{"formula": "AgAu₃In₄O₈", "sg": "Imm2", "xc": "mBJ", "remark": "doubtful", "harmonic mean of the directional hole effective masses [m_e]": 0.705}
{"formula": "Mg2Pb5S5Se2", "sg": "R3m", "xc": "BEEF-vdW", "harmonic mean of the directional hole effective masses [m_e]": 0.200}
{"formula": "Rb₂CaMgSb₂", "sg": "P4̄m2", "case": "at the lattice parameters of Rb₂CaMgBi₂", "xc": "vdW-DF3-opt2", "remark": "doubtful", "harmonic mean of the directional hole effective masses [m_e]": 0.854}
{"formula": "MgIn₂HfN₄", "sg": "P2/m", "xc": "r2SCAN", "harmonic mean of the directional hole effective masses [m_e]": 0.489, "50th-percentile optical transition energy [eV]": 6.210}
{"formula": "In₃N₂P", "sg": "Cmc2₁", "xc": "SCAN+rVV10", "harmonic mean of the directional hole effective masses [m_e]": 0.117}
{"formula": "CdPb₅S₂Se₄", "sg": "P1", "xc": "LDA", "remark": "doubtful", "harmonic mean of the directional hole effective masses [m_e]": 0.222}
{"formula": "C₁₈H₈N₄O₂", "sg": "C2/m", "case": "at a pressure of 2 GPa", "xc": "LDA", "harmonic mean of the directional hole effective masses [m_e]": 1.498}
{"formula": "ZnH12TeO9", "sg": "R3", "case": "at 3 GPa", "xc": "HSE06", "remark": "doubtful", "harmonic mean of the directional hole effective masses [m_e]": 3.856}
{"formula": "Sr2Ta2O7", "sg": "Cmc21", "case": "-1.5% uniaxial strain along [010]", "xc": "PBEsol", "remark": "doubtful", "harmonic mean of the directional hole effective masses [m_e]": 2.117}
{"formula": "orthorhombic tridymite (SiO2)", "sg": "C2221", "case": "+1% uniaxial strain along [100]", "xc": "PBEsol", "remark": "doubtful", "harmonic mean of the directional hole effective masses [m_e]": 2.306}
{"formula": "β-trilithium tantalate", "case": "at a pressure of 10 GPa", "xc": "PBEsol", "remark": "doubtful", "harmonic mean of the directional hole effective masses [m_e]": 1.679}
{"formula": "SiSe2", "sg": "P-3m1", "case": "+2.25% biaxial strain in the (0001) plane, other dimensions held", "xc": "r2SCAN+D3(BJ)", "remark": "doubtful", "harmonic mean of the directional hole effective masses [m_e]": 0.994}